First-principles data

| Compound | Space group | System | Theory | Remark | Result |
|---|---|---|---|---|---|
| amorphous Al2O3 with 7.2 OH per nm² | - | reacted Mo(NMe2)4 (turned into C8H25MoN4 (with H from the slab, on O)), coverage 0.90 per nm² | r²SCAN on r²SCAN+rVV10 geometries | one small patch, and a learned potential made the glass; the surface is metastable, as it has a lower form; other products may be lower | ΔVL on adsorption with respect to the adsorbate-free substrate -1.29 eV |
| amorphous indium zinc oxide with an atomic In:Zn ratio of 1:1 | - | Zn atom (neighbours O at 1.85, 1.89 and 1.94 Å; nearest metal Zn at 2.93 Å; 2.16 Å from the defect) at an O vacancy (charge +2; the missing O was bonded to 1 In and 3 Zn; nearest metals Zn at 2.0 Å, Zn at 2.2 Å, Zn at 2.5 Å, In at 2.6 Å and Zn at 3.4 Å) | DFT-r2SCAN | not checked against measurements; a learned potential made the glass; without the cell's charged background, about 0.2 eV higher per unit of positive charge; with the core hole its sign may differ | Zn 1s binding energy shift in the initial-state approximation, relative to the Zn mean in the pristine film 1.11 eV; change in the atom's initial-state Zn 1s binding energy on introducing the defect 1.10 eV |
| wurtzite GaN | P63mc | N on Ga's site, charge +1, C3v symmetry, local vibrational mode: the 2nd highest of 5, mainly a stretch of N-N, degenerate, in a phonon gap | RPBE at r²SCAN's lattice | its lab check passed, but had no case like this | harmonic wavenumber 517 1/cm |
| GaInZnO4 | R3m, #160 | Y dopant on a Ga site (Y_Ga), ordered structure, neutral defects, concentration 1 × 10²⁰ cm⁻³, directionally averaged | PBEsol (partly with r²SCAN force constants) + T-matrix and Boltzmann transport | the same calculation in r2SCAN missed its lab check; the real, disordered material conducts heat much less well; probably a little high, from the phonon mesh | relative decrease in lattice thermal conductivity κL at 300 K 9.1 %; additional thermal resistivity at 300 K 4.3 m K/kW |
| gaseous MnMe(CO) | - | name: carbonyl(methyl)manganese | ωB97M-V//ωB97X-D3(BJ) | not checked against measurements; a structure keeps a stray imaginary mode; spin-contaminated | VEA 0.74 eV; electron affinity (adiabatic) 0.78 eV |
| scandium-doped wurtzite AlN (12.5% of cation sites) | - | fully relaxed Al42Sc6N48 supercell, one special quasi-random structure | r²SCAN+rVV10 | - | unit-cell edge length a 3.160 angstrom; c-axis length 4.995 angstrom |
| amorphous indium gallium zinc oxide with an atomic ratio of In:Ga:Zn = 5:1:6 | - | O atom (bonded to 1 In and 3 Zn; 3.38 Å from the defect) at an O vacancy (charge 0; the missing O was bonded to 2 In, 1 Ga and 1 Zn; nearest metals Ga at 1.6 Å, In at 1.8 Å, Zn at 2.3 Å, In at 2.7 Å and In at 3.5 Å) | HSE06 on r²SCAN geometries | such values missed their lab check; a learned potential made the glass; the sign means little, as η is near 1 | ¹⁷O C_Q -1.25 MHz |
| silver solute at the Σ11[1-10](113) symmetrical tilt grain boundary in face-centered cubic iridium | - | area per solute atom of 0.86 nm² | DFT-PBEsol | the same calculation in r2SCAN missed its lab check | E_seg,min (from a bulk Ir substitutional site, negative if bound) -0.43 eV |
| the third transition state in the aqueous cleavage of the Mo-O bond of MoO2(OH)-OMoO2OH (a cluster model of MoO3) by H2O2 (keeping its O-O bond) | - | 3 further explicit waters, etchant at 1 mol/L, a path on which the metal first binds the new group; at this point: Mo-O breaks | B3LYP-D4/C-PCM | - | Mo–O distance to the leaving group 2.978 angstrom; magnitude of the imaginary vibrational frequency 54 1/cm |
| amorphous In-Ga-Zn oxide (In:Ga:Zn = 1:2:1) | - | In atom (neighbours O at 2.09, 2.18, 2.20, 2.22 and 2.23 Å; nearest metal Ga at 3.26 Å; 2.3 Å from the defect) at an O vacancy (charge +1; the missing O was bonded to 2 In and 1 Ga; nearest metals Ga at 1.9 Å, In at 2.2 Å, In at 2.3 Å, Zn at 2.9 Å and In at 3.7 Å) | LAK on r²SCAN geometries | not checked against measurements; a learned potential made the glass; the isotropic part lacks core polarization; this form is never the stable one in HSE06 | ¹¹⁵In isotropic hyperfine coupling constant 128 MHz; weakest principal hyperfine coupling to the indium-115 nucleus 118 MHz; ¹¹⁵In hyperfine coupling tensor principal component (intermediate in magnitude) 119 MHz; ¹¹⁵In hyperfine coupling tensor principal component (largest in magnitude) 149 MHz |
| reaction Ru(Me-amd)2(CO)2(g) + 2 H2O(g) → Ru(s) + 2 CH3NC(CH3)NCH2(g) + 2 CO2(g) + 3 H2(g) | - | Me-amd: N,N'-dimethylacetamidinate | optB88-vdW//rev-vdW-DF2 | this method missed its lab check, putting depositions too far uphill | reaction energy from total electronic energies 3.12 eV; reaction Gibbs energy at 200 °C with all gaseous species at partial pressures of 1 bar 0.04 eV; reaction Gibbs energy at 300 °C with all gaseous species at partial pressures of 1 bar -0.46 eV; reaction Gibbs energy at 400 °C with all gaseous species at partial pressures of 1 bar -0.96 eV |
| zinc-blende CdS | F-43m | Zr on Cd's site | DD-RSH-CAM | - | zero-phonon energy for hole capture at a centre of charge +1 2.26 eV; lattice relaxation energy for hole capture by the +1 charge state 0.47 eV; mean phonon energy of the q → q + 1 hole-capture transition with q = +1 37 meV; Huang–Rhys factor S (lower bound, hole capture, q = +1) 12.7; crossing-point barrier for nonradiative multiphonon hole capture by the center in charge state +1 1.72 eV; peak photon energy emitted if hole capture by the +1 charge state is radiative 1.79 eV |
| HCl + clean bixbyite Y2O3(111) system | - | coverage 0.52 per nm², reacted: split into Cl (on Y) and H (on O), 1 Cl-H bond opened | rev-vdW-DF2//r²SCAN+rVV10 | not checked against measurements; other products may be lower | reactive adsorption energy from the gas (negative if exothermic) -3.20 eV |
| ordered Sc0.125Al0.875N | Cm, #8 | Si dopant on a N site (Si_N), ordered alloy, Wyckoff position 2a, coordinated by 4 Al at an average distance of 1.94 Å, chemical potentials referenced to the elemental phases | DFT-HSE06 | not checked against measurements | defect formation energy at mid-gap 7.16 eV; preferred defect charge q with the electron chemical potential at mid-gap 0.00 e; charge-state +1 formation energy (EF at the VB maximum) 5.03 eV; charge-state 0 formation energy (EF at the VB maximum) 7.16 eV; charge-state -1 formation energy (EF at the VB maximum) 9.90 eV |
| *CH3C(CH2)OH → *CH3C(CH)OH + *H over Cu(111) | - | - | rev-vdW-DF2 | - | C–H distance in the transition state, breaking bond 1.66 angstrom; rigid-slab imaginary frequency at the first-order saddle point, given as a positive number 1004 1/cm; net atomic Bader charges summed over the adsorbate in the transition state -0.23 e; ZPVE correction to the forward barrier height -0.20 eV |
| formation of NH2* and H* from NH3* on the Mo(110) slab with Cp preadsorbed at a surface density of 1.7 nm⁻² | - | slab area 1.75 × 10⁻¹⁴ cm² per cell | RPBE//rev-vdW-DF2 | the clean surface's cell may differ in width | coverage-induced shift of the transition-state energy from its clean-surface value, both relative to the gas phase 0.32 eV |